Simulation summary

We ran r2SCAN+rVV10 on wz-AlN with a cation-site Gd concentration of 33.3% (fully relaxed Al32Gd16N48 supercell, one special quasi-random structure) and found that its ε⊥(0) relative to c at fixed strain is 10.85 and its static relative permittivity εr along c at constant strain is 13.77.
We ran PBEsol on wurtzite AlN with 16.7% Ca and 16.7% Si on the cation sublattice ((0001)-oriented film at -1% biaxial strain, single Al32Ca8Si8N48 special quasirandom structure) (remark: not checked against measurements) and found that its ε⊥(0) relative to c at fixed strain is 9.50 and its static relative permittivity εr along c at constant strain is 11.49.